Calculated properties

| compound | theory | remark | unrelaxed work of separation [J m⁻²] |
|---|---|---|---|
| CrSr in contact with SiO2 | r2SCAN | a learned potential made the glass; the effective work function missed its lab check | 2.378 |